We ran HSE06 on Ge_Si–C_Si in α-quartz SiO2 (ground-state structure at each charge state q) (remark: the supercell may bias an open shell's anisotropy; not checked against measurements) and found that its Fermi level above EV at which the stable charge state changes between +1 and 0, for a hydrostatic volume change of -1.5% is 0.858 eV, its Fermi level above EV at which the stable charge state changes between +1 and 0, for a hydrostatic volume change of +1.5% is 0.962 eV, its ε(+1/0) − E_VBM at -2% biaxial (001) strain is 0.813 eV, its ε(+1/0) − E_VBM at +2% biaxial (001) strain is 1.014 eV, its ε(+1/0) − E_VBM for the lowest-energy orientation under [100] uniaxial stress at -1% strain is 0.907 eV and its ε(+1/0) − E_VBM for the lowest-energy orientation under [100] uniaxial stress at +1% strain is 0.914 eV.

When Be_Si–As_Si in 4H-SiC (P6_3mc) (ground-state structure at each charge state q) is calculated with HSE06 (remark: its two charges lie on unlike sites or axes; not checked against measurements), the Fermi level above EV at which the stable charge state changes between 0 and -1, for a hydrostatic volume change of -1.5% is 0.768 eV, the Fermi level above EV at which the stable charge state changes between 0 and -1, for a hydrostatic volume change of +1.5% is 0.795 eV, the ε(0/-1) − E_VBM at -2% biaxial (001) strain is 0.718 eV, the ε(0/-1) − E_VBM at +2% biaxial (001) strain is 0.719 eV, the ε(0/-1) − E_VBM for the lowest-energy orientation under [100] uniaxial stress at -1% strain is 0.727 eV and the ε(0/-1) − E_VBM for the lowest-energy orientation under [100] uniaxial stress at +1% strain is 0.760 eV.

We ran HSE06 on H_i–Au_Si in diamond cubic Si (ground-state structure at each charge state q) (remark: the spin is unsure) and found that its Fermi level above EV at which the stable charge state changes between 0 and -1, for a hydrostatic volume change of -1.5% is 0.621 eV, its Fermi level above EV at which the stable charge state changes between 0 and -1, for a hydrostatic volume change of +1.5% is 0.651 eV, its thermodynamic transition level 0/-1 above the valence band edge for -2% biaxial strain on (001), in the most stable defect orientation is 0.515 eV, its thermodynamic transition level 0/-1 above the valence band edge for +2% biaxial strain on (001), in the most stable defect orientation is 0.539 eV, its ε(0/-1) − E_VBM for the lowest-energy orientation under [110] uniaxial stress at -1% strain is 0.538 eV and its ε(0/-1) − E_VBM for the lowest-energy orientation under [110] uniaxial stress at +1% strain is 0.608 eV.

We ran HSE06 on V_Se–V_Se in cubic ZnSe (ground-state structure at each charge state q) (remark: it may have changed its form; not checked against measurements) and found that its Fermi level above EV at which the stable charge state changes between +2 and 0, for a hydrostatic volume change of -1.5% is 1.433 eV.

When Sc_Hf–La_Zr in HfZrO4 (Pc) (alloy with ordered site occupancies, energetically preferred defect structure taken separately for each charge) is calculated with HSE06 (remark: the pair may not be bound; its two charges lie on unlike sites or axes; not checked against measurements), the Fermi level above EV at which the stable charge state changes between 0 and -2, for a hydrostatic volume change of -1.5% is 1.307 eV, the Fermi level above EV at which the stable charge state changes between 0 and -2, for a hydrostatic volume change of +1.5% is 1.275 eV, the ε(0/-2) − E_VBM at -2% biaxial (001) strain is 1.341 eV, the ε(0/-2) − E_VBM at +2% biaxial (001) strain is 1.239 eV, the (0/-2) charge transition level above the VBM at -1% strain under uniaxial stress along [100] is 1.264 eV and the (0/-2) charge transition level above the VBM at +1% strain under uniaxial stress along [100] is 1.312 eV.

We ran HSE06 on Sc_Zr–Mg_Zr in monoclinic ZrO2 (P2_1/c) (ground-state structure at each charge state q) (remark: the pair may not be bound; its two charges lie on unlike sites or axes; not checked against measurements) and found that its Fermi level above EV at which the stable charge state changes between -1 and -3, for a hydrostatic volume change of -1.5% is 1.700 eV, its Fermi level above EV at which the stable charge state changes between -1 and -3, for a hydrostatic volume change of +1.5% is 1.638 eV, its ε(-1/-3) − E_VBM at -2% biaxial (001) strain is 1.818 eV, its ε(-1/-3) − E_VBM at +2% biaxial (001) strain is 1.580 eV, its (-1/-3) charge transition level above the VBM at -1% strain under uniaxial stress along [100] is 1.698 eV and its (-1/-3) charge transition level above the VBM at +1% strain under uniaxial stress along [100] is 1.635 eV.

When Mg_Ga–As_Ga in cubic GaAs (ground-state structure at each charge state q) is calculated with HSE06, the Fermi level above EV at which the stable charge state changes between +1 and 0, for a hydrostatic volume change of -1.5% is 0.729 eV, the Fermi level above EV at which the stable charge state changes between +1 and 0, for a hydrostatic volume change of +1.5% is 0.693 eV, the thermodynamic transition level +1/0 above the valence band edge for -2% biaxial strain on (001), in the most stable defect orientation is 0.653 eV, the thermodynamic transition level +1/0 above the valence band edge for +2% biaxial strain on (001), in the most stable defect orientation is 0.547 eV, the ε(+1/0) − E_VBM for the lowest-energy orientation under [110] uniaxial stress at -1% strain is 0.648 eV and the ε(+1/0) − E_VBM for the lowest-energy orientation under [110] uniaxial stress at +1% strain is 0.657 eV.

We ran HSE06 on W_Hf–Sc_Hf in monoclinic HfO2 (P2_1/c) (ground-state structure at each charge state q) (remark: the supercell may bias an open shell's anisotropy; not checked against measurements) and found that its Fermi level above EV at which the stable charge state changes between +1 and 0, for a hydrostatic volume change of -1.5% is 3.074 eV, its Fermi level above EV at which the stable charge state changes between +1 and 0, for a hydrostatic volume change of +1.5% is 3.041 eV, its ε(+1/0) − E_VBM at -2% biaxial (001) strain is 3.171 eV, its ε(+1/0) − E_VBM at +2% biaxial (001) strain is 3.013 eV, its (+1/0) charge transition level above the VBM at -1% strain under uniaxial stress along [100] is 3.081 eV and its (+1/0) charge transition level above the VBM at +1% strain under uniaxial stress along [100] is 3.010 eV.